First-principles data

We ran PBE on Mn2CoGaN (space group P4/mmm, no. 123) and found that its atomic volume is 10.7 A^3/atom.
When ordered WS1.25Se0.75 (space group Cm, no. 8) (ordered Cm structure with 45% unlike-atom pairs) is calculated with PBE+D3(BJ), the calculated bandgap is 0.86 eV.
When orthorhombic RuB2 ((001) plane strained biaxially by +2.4%, remaining dimensions unchanged) is calculated with r²SCAN, the average nearest-neighbor distance ⟨d_NN⟩ is 1.976 Å, the shortest Ru–neighbor distance in the first coordination shell is 2.164 Å and the longest Ru–X distance (X = first-shell neighbor) is 2.291 Å.
When KInTi2O6 (space group I-42m, no. 121) (under 4 GPa pressure) is calculated with PW91, the atomic volume is 11.4 A^3/atom.
We ran MACE-MPA-0+D3(BJ) (machine-learned potential) on TlSbO2 (space group P4mm, no. 99) (-2.25% (001) biaxial strain) (remark: doubtful: it relaxed to a cell whose proportions differ from the given one's by over 8%) and found that its elastic strain energy is 6.799 meV/atom and its average in-plane stress (σ_xx + σ_yy)/2 (tensile > 0) is -2.256 GPa.
When RbMgF3 (space group Pm-3m, no. 221) (at the lattice parameters of CsMgF3) is calculated with PBE, the calculated min. direct gap is 6.503 eV.
We ran PBEsol on Hf2GeSiO8 (space group I-4m2) and found that its calculated min. direct gap is 4.802 eV.
We ran BLYP on LuSe (space group F-43m, no. 216) and found that its total density of states (TDOS) at E_F is 0.517 states/eV per atom and its Fermi velocity averaged over the Fermi surface is 5.779 10⁵ m/s.
When VSiCSn (space group Pmm2, no. 25) is calculated with LDA (remark: not the ground state; doubtful: it includes the strain energy of another functional's geometry), the ΔH_f is 0.65 eV atom⁻¹.
We ran PBE on rhombohedral CsGeBr3 (space group R3m, no. 160) ((0001) plane strained biaxially by +2%, remaining dimensions unchanged) and found that its average nearest-neighbor distance ⟨d_NN⟩ is 2.872 Å, its shortest Ge–neighbor distance in the first coordination shell is 2.562 Å and its longest Ge–X distance (X = first-shell neighbor) is 2.562 Å.
When Mn2CoNi (space group Pmmm, no. 47) (-1.5% (001) biaxial strain) is calculated with PBEsol, the lattice constant a is 2.416 Å, the lattice parameter b is 3.459 Å, the unit-cell parameter c is 4.955 Å, the crystallographic density D_x is 9.124 g/cm^3, the average nearest-neighbor distance ⟨d_NN⟩ is 2.416 Å and the shortest Ni–neighbor distance in the first coordination shell is 2.416 Å.
When In3Au5S4 (space group C2/m, no. 12) is calculated with MACE-MPA-0 (machine-learned potential) (remark: doubtful: it relaxed to a cell whose proportions differ from the given one's by over 8%), the bulk modulus B is 27 GPa.
When YSc2AlN4 (space group I-4m2, no. 119) (-1.5% (001) biaxial strain) is calculated with PBEsol, the elastic strain energy is 7.150 meV/atom and the average in-plane stress (σ_xx + σ_yy)/2 (tensile > 0) is -6.702 GPa.
When SnWO5 (space group Cm) is calculated with PET-MAD-S 1.6 (machine-learned potential), the minimum optical phonon frequency ω_min at the Γ point (imaginary modes negative) is 88.77 cm^-1.
When tetragonal BiOCl ([110] axis strained uniaxially by +4.5%) is calculated with MACE-MPA-0+D3(BJ) (machine-learned potential) (remark: without LO-TO splitting), the top zone-centre optical mode is 449 cm^-1.
When HfMoN2 (space group P-3m1, no. 164) (-1% (0001) biaxial strain) is calculated with PET-OMat-S (machine-learned potential), the atomic volume is 10.9 A^3/atom.
We ran Tersoff (force field) on GeSi2 (space group I-4m2) (remark: without LO-TO splitting) and found that its top zone-centre optical mode is 514 cm^-1.
We ran PBE+D3(BJ) on rhombohedral BiAlO3 and found that its ΔH_f is -2.15 eV atom⁻¹.
We ran GW (G0W0 from PBE) on GeSi3O8 (space group P2/m) and found that its calculated bandgap is 6.55 eV.
When PdMg2Zn (space group P4/mmm, no. 123) is calculated with PBEsol, the atomic volume is 16.1 A^3/atom.
When fluorite-type SrCl2 ((001) plane strained biaxially by +2%, remaining dimensions unchanged) is calculated with PBEsol, the electron effective mass m* is 0.38 m₀.
When ordered In0.25Ga0.75Se (space group P3m1, no. 156) is calculated with SevenNet-l3i5+D3(BJ) (machine-learned potential), the minimum optical phonon frequency ω_min at the Γ point (imaginary modes negative) is 17.75 cm^-1.
We ran CHGNet 0.3.0+D3(BJ) (machine-learned potential) on GaAl2PAs2 (space group P3m1, no. 156) (+2.25% (0001) biaxial strain) and found that its atomic volume is 21.9 A^3/atom.
We ran PET-MAD-S 1.6 (machine-learned potential) on anti-CdCl2-type Cs2O (space group R-3m, no. 166) (-1.5% (0001) biaxial strain) (remark: doubtful: it relaxed to a cell whose proportions differ from the given one's by over 8%) and found that its minimum optical phonon frequency ω_min at the Γ point (imaginary modes negative) is 52.23 cm^-1.